Relaxed structures from a DFT study of interstitial Na at the threading edge (a-type) dislocation in SiC (P63mc)

They can include metastable forms and reference structures, such as a clean host or a free molecule. Learned potentials proposed many of the starting structures, and made any amorphous part.

The defect in the perfect supercell (C240NaSi240, net moment 1 μB), relaxed in r2SCAN:
481
Lattice="15.3883 -15.992 0 15.3883 15.992 0 0 0 10.0766" pbc="T T T"
Si 12.306 -10.649 0
Si 15.392 -10.65 0
Si 7.689 -7.99 -0.001
Si 10.769 -7.99 0
Si 13.849 -7.992 0
Si 16.93 -7.991 0
Si 20.009 -7.991 -0.001
Si 6.154 -5.328 -0.001
Si 9.231 -5.327 -0.001
Si 12.31 -5.327 -0.001
Si 15.388 -5.327 -0.001
Si 18.467 -5.327 -0.001
Si 21.545 -5.328 -0.001
Si 24.621 -5.333 0
Si 4.617 -2.666 0
Si 7.694 -2.665 -0.001
Si 10.772 -2.665 -0.001
Si 13.849 -2.665 -0.001
Si 16.927 -2.665 0
Si 20.005 -2.665 0
Si 23.082 -2.666 0
Si 26.158 -2.674 0.002
Si 3.086 0.002 0.001
Si 6.16 0.001 -0.001
Si 9.235 0 -0.001
Si 12.311 -0.001 -0.001
Si 15.388 -0.001 -0.001
Si 18.464 0 -0.001
Si 21.539 0.001 0
Si 24.613 0.004 0.002
Si 13.85 2.662 -0.001
Si 16.925 2.663 -0.001
Si 7.697 7.995 -0.001
Si 10.771 7.988 -0.001
Si 16.928 7.988 -0.001
Si 20.003 7.996 -0.001
Si 18.467 10.659 0
Si 16.931 13.318 0.002
C 13.85 13.227 1.849
C 13.849 -13.315 1.888
C 17.012 -13.276 1.851
C 12.305 -10.652 1.89
C 15.393 -10.653 1.89
C 18.482 -10.643 1.885
C 7.688 -7.987 1.887
C 10.768 -7.989 1.888
C 13.85 -7.991 1.888
C 16.93 -7.989 1.888
C 20.012 -7.988 1.887
C 6.153 -5.328 1.888
C 9.231 -5.327 1.887
C 12.31 -5.328 1.888
C 15.389 -5.328 1.888
C 18.468 -5.328 1.888
C 21.546 -5.328 1.888
C 24.621 -5.336 1.888
C 4.617 -2.665 1.888
C 7.694 -2.664 1.887
C 10.772 -2.664 1.887
C 13.85 -2.665 1.888
C 16.927 -2.664 1.888
C 20.005 -2.664 1.888
C 23.083 -2.665 1.888
C 26.16 -2.673 1.891
C 0.006 -0.005 1.888
C 3.083 0.003 1.891
C 6.159 0 1.888
C 9.235 -0.001 1.887
C 12.311 -0.001 1.887
C 15.388 -0.001 1.888
C 18.464 -0.001 1.888
C 21.54 0.001 1.888
C 24.616 0.003 1.891
C 27.694 -0.004 1.889
C 4.639 2.672 1.885
C 7.703 2.666 1.886
C 10.775 2.663 1.887
C 13.85 2.662 1.887
C 16.924 2.663 1.887
C 19.996 2.666 1.887
C 23.06 2.673 1.886
C 26.076 2.717 1.85
C 6.162 5.334 1.886
C 9.235 5.327 1.887
C 12.311 5.325 1.887
C 15.388 5.325 1.887
C 18.464 5.327 1.887
C 21.537 5.335 1.886
C 24.605 5.35 1.886
C 7.697 7.996 1.887
C 10.771 7.986 1.886
C 13.85 7.985 1.886
C 16.93 7.986 1.886
C 20.003 7.996 1.887
C 12.305 10.636 1.886
C 15.395 10.636 1.886
C 18.467 10.656 1.888
C 16.929 13.318 1.89
Si 15.532 -14.126 2.429
Si 29.24 -1.066 2.444
Si 27.553 1.87 2.435
Si 13.848 -11.535 2.52
Si 16.95 -11.514 2.52
Si 9.224 -8.868 2.517
Si 12.307 -8.871 2.517
Si 15.391 -8.871 2.517
Si 18.474 -8.868 2.516
Si 21.547 -8.881 2.517
Si 7.692 -6.214 2.518
Si 10.77 -6.213 2.519
Si 13.849 -6.215 2.519
Si 16.928 -6.214 2.519
Si 20.007 -6.215 2.519
Si 23.082 -6.222 2.519
Si 6.157 -3.552 2.518
Si 9.233 -3.551 2.517
Si 12.311 -3.551 2.518
Si 15.388 -3.551 2.517
Si 18.466 -3.551 2.518
Si 21.542 -3.552 2.518
Si 24.616 -3.559 2.518
Si 1.548 -0.899 2.52
Si 4.624 -0.892 2.52
Si 7.698 -0.89 2.519
Si 10.773 -0.889 2.518
Si 13.849 -0.889 2.519
Si 16.926 -0.889 2.519
Si 20.001 -0.89 2.519
Si 23.075 -0.891 2.52
Si 26.149 -0.898 2.521
Si 3.12 1.782 2.517
Si 6.171 1.778 2.516
Si 9.239 1.776 2.517
Si 12.312 1.775 2.517
Si 15.387 1.775 2.518
Si 18.46 1.776 2.517
Si 21.528 1.779 2.517
Si 24.579 1.782 2.516
Si 4.627 4.448 2.518
Si 7.699 4.441 2.518
Si 10.773 4.438 2.518
Si 13.85 4.437 2.518
Si 16.926 4.438 2.518
Si 20 4.441 2.518
Si 23.071 4.449 2.519
Si 26.137 4.479 2.52
Si 9.233 7.103 2.517
Si 12.31 7.1 2.517
Si 15.39 7.1 2.516
Si 18.467 7.103 2.517
Si 21.54 7.111 2.516
Si 10.766 9.756 2.519
Si 13.85 9.755 2.519
Si 16.934 9.756 2.518
Si 20.006 9.77 2.519
Si 12.292 12.4 2.516
Si 15.408 12.4 2.517
Si 18.472 12.432 2.517
Na 29.237 0.887 3.437
C 15.442 -14.184 4.427
C 13.848 -11.521 4.417
C 16.937 -11.537 4.413
C 9.227 -8.876 4.412
C 12.306 -8.874 4.413
C 15.39 -8.874 4.413
C 18.469 -8.876 4.411
C 21.544 -8.884 4.412
C 7.692 -6.216 4.413
C 10.77 -6.214 4.413
C 13.849 -6.215 4.413
C 16.928 -6.214 4.413
C 20.005 -6.216 4.413
C 23.08 -6.223 4.413
C 6.156 -3.554 4.413
C 9.232 -3.552 4.412
C 12.31 -3.553 4.413
C 15.387 -3.553 4.413
C 18.465 -3.553 4.413
C 21.541 -3.554 4.413
C 24.615 -3.563 4.413
C 29.237 -0.955 4.43
C 1.562 -0.904 4.417
C 4.625 -0.891 4.413
C 7.697 -0.889 4.413
C 10.773 -0.889 4.413
C 13.849 -0.889 4.413
C 16.925 -0.889 4.413
C 20 -0.889 4.413
C 23.073 -0.891 4.414
C 26.134 -0.904 4.418
C 3.092 1.779 4.412
C 6.163 1.776 4.411
C 9.236 1.775 4.412
C 12.311 1.774 4.412
C 15.387 1.774 4.412
C 18.462 1.775 4.412
C 21.534 1.776 4.412
C 24.604 1.779 4.412
C 27.642 1.808 4.428
C 4.621 4.445 4.412
C 7.696 4.44 4.412
C 10.772 4.439 4.413
C 13.849 4.438 4.413
C 16.926 4.439 4.413
C 20.002 4.44 4.413
C 23.076 4.445 4.413
C 26.148 4.455 4.413
C 9.231 7.102 4.412
C 12.309 7.101 4.412
C 15.388 7.101 4.412
C 18.466 7.103 4.412
C 21.541 7.108 4.412
C 10.767 9.762 4.413
C 13.849 9.763 4.413
C 16.931 9.762 4.412
C 20.006 9.77 4.413
C 12.304 12.42 4.412
C 15.392 12.42 4.412
C 18.471 12.429 4.413
Si 12.3 -10.643 5.039
Si 15.397 -10.643 5.039
Si 18.477 -10.649 5.036
Si 7.689 -7.991 5.037
Si 10.766 -7.987 5.037
Si 13.848 -7.989 5.037
Si 16.931 -7.988 5.037
Si 20.009 -7.991 5.037
Si 6.154 -5.331 5.037
Si 9.231 -5.327 5.037
Si 12.309 -5.327 5.037
Si 15.388 -5.328 5.037
Si 18.467 -5.328 5.037
Si 21.543 -5.331 5.037
Si 24.618 -5.339 5.037
Si 4.62 -2.669 5.038
Si 7.695 -2.665 5.037
Si 10.772 -2.665 5.037
Si 13.849 -2.665 5.037
Si 16.926 -2.665 5.037
Si 20.003 -2.665 5.037
Si 23.078 -2.669 5.038
Si 26.15 -2.684 5.039
Si 3.096 -0.001 5.039
Si 6.163 -0.001 5.037
Si 9.236 -0.001 5.037
Si 12.311 -0.001 5.037
Si 15.387 -0.001 5.037
Si 18.462 -0.001 5.037
Si 21.535 -0.001 5.037
Si 24.601 -0.001 5.039
Si 4.632 2.669 5.036
Si 7.701 2.664 5.036
Si 10.774 2.663 5.037
Si 13.849 2.662 5.037
Si 16.924 2.663 5.037
Si 19.997 2.665 5.037
Si 23.065 2.669 5.036
Si 6.161 5.332 5.036
Si 9.235 5.327 5.036
Si 12.311 5.325 5.036
Si 15.387 5.325 5.036
Si 18.463 5.327 5.037
Si 21.537 5.333 5.036
Si 24.609 5.343 5.036
Si 7.695 7.993 5.037
Si 10.77 7.987 5.037
Si 13.849 7.986 5.036
Si 16.928 7.987 5.037
Si 20.003 7.994 5.037
Si 12.306 10.642 5.036
Si 15.392 10.642 5.036
Si 18.469 10.653 5.037
Si 16.935 13.308 5.039
Si 13.848 -13.256 5.085
Si 16.961 -13.306 5.053
Si 0.06 -0.036 5.086
Si 27.637 -0.037 5.086
Si 26.123 2.686 5.053
Si 13.848 13.283 5.054
C 13.849 -13.318 6.948
C 16.939 -13.319 6.937
C 12.307 -10.655 6.927
C 15.392 -10.655 6.926
C 18.472 -10.654 6.923
C 7.69 -7.992 6.925
C 10.769 -7.992 6.926
C 13.849 -7.993 6.926
C 16.929 -7.992 6.926
C 20.008 -7.992 6.925
C 6.154 -5.329 6.925
C 9.232 -5.328 6.926
C 12.31 -5.329 6.926
C 15.389 -5.329 6.926
C 18.467 -5.329 6.926
C 21.545 -5.33 6.926
C 24.621 -5.334 6.926
C 4.617 -2.666 6.926
C 7.694 -2.665 6.926
C 10.772 -2.665 6.926
C 13.849 -2.665 6.926
C 16.927 -2.665 6.926
C 20.005 -2.665 6.926
C 23.082 -2.666 6.927
C 26.159 -2.671 6.928
C 0.007 -0.004 6.948
C 3.083 0.001 6.926
C 6.159 0 6.925
C 9.235 -0.001 6.925
C 12.311 -0.001 6.925
C 15.388 -0.002 6.926
C 18.465 -0.001 6.926
C 21.541 0 6.926
C 24.616 0.001 6.927
C 27.692 -0.004 6.948
C 4.625 2.667 6.923
C 7.698 2.664 6.925
C 10.774 2.663 6.925
C 13.849 2.662 6.925
C 16.925 2.663 6.925
C 20 2.665 6.925
C 23.073 2.667 6.924
C 26.147 2.673 6.937
C 6.16 5.332 6.924
C 9.235 5.328 6.925
C 12.311 5.326 6.925
C 15.388 5.326 6.925
C 18.465 5.328 6.925
C 21.54 5.332 6.925
C 24.615 5.339 6.923
C 7.696 7.995 6.925
C 10.771 7.99 6.925
C 13.849 7.989 6.925
C 16.928 7.99 6.925
C 20.003 7.995 6.925
C 12.308 10.651 6.924
C 15.391 10.651 6.923
C 18.467 10.658 6.926
C 13.849 13.311 6.938
C 16.928 13.321 6.927
Si 12.299 -12.425 7.566
Si 15.399 -12.425 7.565
Si 18.484 -12.427 7.555
Si 10.765 -9.765 7.558
Si 13.85 -9.767 7.559
Si 16.933 -9.766 7.558
Si 20.012 -9.767 7.556
Si 9.229 -7.103 7.558
Si 12.309 -7.104 7.558
Si 15.389 -7.104 7.558
Si 18.469 -7.103 7.558
Si 21.547 -7.105 7.557
Si 26.159 -4.451 7.558
Si 4.616 -4.444 7.558
Si 7.693 -4.441 7.557
Si 10.771 -4.441 7.557
Si 13.849 -4.441 7.557
Si 16.928 -4.441 7.557
Si 20.006 -4.441 7.558
Si 23.083 -4.444 7.558
Si 3.081 -1.779 7.559
Si 6.157 -1.777 7.558
Si 9.234 -1.777 7.557
Si 12.311 -1.777 7.557
Si 15.388 -1.777 7.557
Si 18.465 -1.777 7.558
Si 21.542 -1.777 7.558
Si 24.618 -1.778 7.56
Si 27.696 -1.792 7.566
Si 1.554 0.893 7.565
Si 4.624 0.89 7.558
Si 7.698 0.888 7.557
Si 10.774 0.887 7.557
Si 13.85 0.886 7.557
Si 16.925 0.887 7.557
Si 20.001 0.888 7.558
Si 23.075 0.891 7.558
Si 26.145 0.893 7.566
Si 29.238 0.889 7.564
Si 6.164 3.556 7.556
Si 9.237 3.552 7.557
Si 12.312 3.55 7.557
Si 15.387 3.55 7.557
Si 18.462 3.552 7.557
Si 21.535 3.557 7.557
Si 24.603 3.566 7.555
Si 7.698 6.219 7.557
Si 10.773 6.214 7.557
Si 13.85 6.212 7.557
Si 16.926 6.214 7.557
Si 20.001 6.219 7.557
Si 23.075 6.225 7.556
Si 9.234 8.881 7.558
Si 12.31 8.874 7.557
Si 15.389 8.874 7.557
Si 18.465 8.881 7.558
Si 21.54 8.887 7.557
Si 13.85 11.527 7.555
Si 16.929 11.541 7.558
Si 15.392 14.2 7.566
C 18.486 -12.424 9.442
C 20.013 -9.766 9.449
C 6.164 3.558 9.45
C 24.6 3.569 9.442
C 23.074 6.227 9.45
C 13.85 11.525 9.441
C 12.303 -12.43 9.456
C 15.395 -12.43 9.455
C 10.766 -9.767 9.452
C 13.849 -9.77 9.453
C 16.932 -9.768 9.451
C 9.23 -7.103 9.452
C 12.309 -7.105 9.452
C 15.389 -7.105 9.452
C 18.469 -7.104 9.451
C 21.548 -7.104 9.451
C 4.614 -4.441 9.451
C 7.692 -4.44 9.451
C 10.771 -4.441 9.451
C 13.849 -4.441 9.451
C 16.928 -4.441 9.451
C 20.007 -4.441 9.451
C 23.085 -4.441 9.452
C 26.161 -4.447 9.452
C 3.076 -1.775 9.454
C 6.155 -1.775 9.452
C 9.233 -1.776 9.451
C 12.311 -1.777 9.452
C 15.388 -1.777 9.452
C 18.466 -1.776 9.452
C 21.544 -1.775 9.453
C 24.623 -1.775 9.455
C 27.7 -1.783 9.457
C 1.546 0.894 9.455
C 4.62 0.892 9.452
C 7.697 0.889 9.451
C 10.773 0.887 9.451
C 13.85 0.887 9.451
C 16.926 0.887 9.451
C 20.002 0.889 9.451
C 23.078 0.892 9.452
C 26.153 0.895 9.456
C 29.237 0.89 9.455
C 9.237 3.553 9.451
C 12.312 3.551 9.451
C 15.387 3.551 9.451
C 18.462 3.553 9.451
C 21.535 3.558 9.45
C 7.699 6.22 9.45
C 10.773 6.214 9.45
C 13.85 6.213 9.45
C 16.926 6.214 9.45
C 20 6.22 9.45
C 9.235 8.883 9.452
C 12.31 8.875 9.45
C 15.389 8.875 9.45
C 18.464 8.883 9.452
C 21.539 8.888 9.451
C 16.926 11.545 9.452
C 15.388 14.209 9.457
Si 16.953 -13.311 10.045
Si 26.132 2.682 10.045
Si 13.849 13.293 10.045
Si 13.85 -13.321 10.072
Si 18.476 -10.648 10.073
Si 0.004 0.002 10.072
Si 27.694 0.001 10.072
Si 4.63 2.669 10.073
Si 7.7 2.665 10.075
Si 10.774 2.663 10.075
Si 19.998 2.665 10.075
Si 23.069 2.67 10.074
Si 6.162 5.335 10.074
Si 9.236 5.329 10.075
Si 12.311 5.326 10.075
Si 15.388 5.327 10.075
Si 18.464 5.329 10.075
Si 21.537 5.335 10.075
Si 24.61 5.345 10.073
Si 13.85 7.987 10.075
Si 12.308 10.648 10.074
Si 15.392 10.647 10.074
